{"compound": "atomic H adsorbed on Ir(111) precovered with 7.8 F per nm²", "system": "1.03 nm² cell", "method": "rev-vdW-DF2", "q_ads (Bader) [e]": 0.01, "change in work function due to adsorption [eV]": -0.03, "upper end of the adsorbate's harmonic vibrational spectrum [1/cm]": 2134}
{"compound": "neopentane adsorbed on α-cristobalite SiO2(101) with 4.9 single silanols per nm²", "system": "coverage 0.61 per nm², intact", "method": "r²SCAN+rVV10", "adsorbate net charge from Bader analysis [e]": 0.02, "vacuum level shift ΔE_vac due to adsorption [eV]": -0.16}
{"compound": "CH3C adsorbed on Ru/Si-terminated CsCl-type RuSi(110)", "method": "rev-vdW-DF2", "q_ads (Bader) [e]": -0.95, "ΔΦ_ads at an area of 0.97 nm² per adsorbate [eV]": -0.29, "upper end of the adsorbate's harmonic vibrational spectrum [1/cm]": 2969}
{"compound": "c-C(CH2CH3)CH2CH2CH2CH2CH2/Ru(0001)", "method": "rev-vdW-DF2", "q_ads (Bader) [e]": -0.15, "ΔΦ_ads at an area of 1.02 nm² per adsorbate [eV]": -1.26, "upper end of the adsorbate's harmonic vibrational spectrum [1/cm]": 3021}
{"compound": "ZnCl adsorbed on the Mo(110) surface", "method": "rev-vdW-DF2", "remark": "some starts fell apart, so it may be short-lived", "q_ads (Bader) [e]": -0.46, "ΔΦ_ads at an area of 1.12 nm² per adsorbate [eV]": -0.09, "upper end of the adsorbate's harmonic vibrational spectrum [1/cm]": 227}
{"compound": "atomic C adsorbed on Rh(211) precovered with 19.7 O per nm²", "system": "1.07 nm² cell", "method": "rev-vdW-DF2", "remark": "the surface itself rearranges; the layer rearranges into a higher form than its reference, and a lower one may exist; an adsorbed state may be short-lived; may include a further rebuilding of the surface", "q_ads (Bader) [e]": -0.56, "change in work function due to adsorption [eV]": 0.09, "upper end of the adsorbate's harmonic vibrational spectrum [1/cm]": 646}
{"compound": "CH3N(CH3)CH2CHN(CH3)CH3 adsorbed on Al/Co-terminated CoAl(110)", "method": "rev-vdW-DF2", "q_ads (Bader) [e]": -0.69, "ΔΦ_ads at an area of 0.91 nm² per adsorbate [eV]": -1.80, "upper end of the adsorbate's harmonic vibrational spectrum [1/cm]": 3017}
{"compound": "H2O/Ge(100)-(2×1)-Cl (one Cl bonded to each dimer atom)", "system": "adsorbed without dissociation, 0.78/nm²", "method": "r²SCAN+rVV10", "adsorbate net charge from Bader analysis [e]": -0.02, "vacuum level shift ΔE_vac due to adsorption [eV]": -0.19}
{"compound": "CHC adsorbed on the Ni(111) surface", "method": "rev-vdW-DF2", "q_ads (Bader) [e]": -0.67, "ΔΦ_ads at an area of 0.85 nm² per adsorbate [eV]": -0.23, "upper end of the adsorbate's harmonic vibrational spectrum [1/cm]": 3028}
{"compound": "CH2CHCH2* on Co/Si-terminated CoSi(100) with Si* preadsorbed at 12.8 nm⁻²", "system": "surface cell area 1.17 nm²", "method": "rev-vdW-DF2", "remark": "the surface itself rearranges", "q_ads (Bader) [e]": -1.80, "change in work function due to adsorption [eV]": -0.24, "upper end of the adsorbate's harmonic vibrational spectrum [1/cm]": 2967}
{"compound": "Pt(MeCp)Me3 adsorbed on Si(100)-(2×1), with one H on each dimer atom", "system": "coverage 0.85 per nm², intact", "method": "r²SCAN+rVV10", "adsorbate net charge from Bader analysis [e]": -0.01, "vacuum level shift ΔE_vac due to adsorption [eV]": -0.17}
{"compound": "Si2Cl6 on bare CoSi2(111) terminated by a Si-Co-Si trilayer", "system": "adsorbed without dissociation, 0.91/nm²", "method": "r²SCAN+rVV10", "remark": "at best metastable, as a reacted form is lower in r2SCAN+rVV10", "adsorbate net charge from Bader analysis [e]": -0.05, "adsorbate-induced work function change [eV]": -0.13}
{"compound": "SiH4* on Si-terminated tetragonal MoSi2(112) with O* preadsorbed at 12.1 nm⁻²", "system": "surface cell area 1.24 nm²", "method": "rev-vdW-DF2", "remark": "the surface itself rearranges; the layer has a lower arrangement that the search missed; may include a further rebuilding of the surface", "q_ads (Bader) [e]": 0.06, "change in work function due to adsorption [eV]": -0.63, "upper end of the adsorbate's harmonic vibrational spectrum [1/cm]": 2231}
{"compound": "SiMe3(NHSiMe3) adsorbed on W(110), with half a layer of O in threefold hollows (2×1)", "system": "adsorbed without dissociation, 0.88/nm²", "method": "r²SCAN+rVV10", "adsorbate net charge from Bader analysis [e]": 0.01, "adsorbate-induced work function change [eV]": -0.34}
{"compound": "butanal adsorbed on Si0.5Ge0.5(100)-(2×1), with one H on each dimer atom", "system": "coverage 0.82 per nm², intact", "method": "r²SCAN+rVV10", "remark": "one random arrangement of the alloy; at best metastable, as a reacted form is lower in r2SCAN+rVV10", "adsorbate net charge from Bader analysis [e]": -0.05, "vacuum level shift ΔE_vac due to adsorption [eV]": -0.60}
{"compound": "SiCl4 on clean ZrN(100)", "system": "adsorbed without dissociation, 0.73/nm²", "method": "r²SCAN+rVV10", "remark": "partly dissociated, with a bond stretched by over 18%; at best metastable, as a reacted form is lower in r2SCAN+rVV10", "adsorbate net charge from Bader analysis [e]": -1.54, "adsorbate-induced work function change [eV]": 1.57}
{"compound": "Hf(OiPr)4 adsorbed on bare TiN(100)", "system": "coverage 0.56 per nm², intact", "method": "r²SCAN+rVV10", "adsorbate net charge from Bader analysis [e]": -0.54, "adsorbate-induced work function change [eV]": -0.73}
{"compound": "CH2C(N)CH2O adsorbed on the Cu(111) surface", "method": "rev-vdW-DF2", "q_ads (Bader) [e]": -1.31, "ΔΦ_ads at an area of 0.9 nm² per adsorbate [eV]": -0.50, "upper end of the adsorbate's harmonic vibrational spectrum [1/cm]": 3080}
{"compound": "MoF6 precursor or reactant on an unpassivated α-Al2O3(0001) surface", "system": "adsorbed without dissociation, 0.73/nm²", "method": "r²SCAN+rVV10", "remark": "partly dissociated, with a bond stretched by over 18%; at best metastable, as a reacted form is lower in r2SCAN+rVV10; a bond of the surface opens", "adsorbate net charge from Bader analysis [e]": -0.67, "vacuum level shift ΔE_vac due to adsorption [eV]": 0.66}
{"compound": "W(CO)6 on clean MgO(100)", "system": "adsorbed without dissociation, 0.71/nm²", "method": "r²SCAN+rVV10", "adsorbate net charge from Bader analysis [e]": -0.45, "vacuum level shift ΔE_vac due to adsorption [eV]": 1.07}
{"compound": "Ti(CH3CH(CH3)O)(CH3C(CH3)O) adsorbed on Si/Ti-terminated C54-TiSi2(131) (axes a < b < c)", "method": "rev-vdW-DF2", "q_ads (Bader) [e]": -0.06, "ΔΦ_ads at an area of 1.11 nm² per adsorbate [eV]": -0.90, "upper end of the adsorbate's harmonic vibrational spectrum [1/cm]": 3020}
{"compound": "NiCp adsorbed on Al/Ni-terminated NiAl(110) precovered with 12.8 Al per nm²", "system": "surface cell area 0.94 nm²", "method": "rev-vdW-DF2", "q_ads (Bader) [e]": -1.83, "change in work function due to adsorption [eV]": -0.50, "upper end of the adsorbate's harmonic vibrational spectrum [1/cm]": 3152}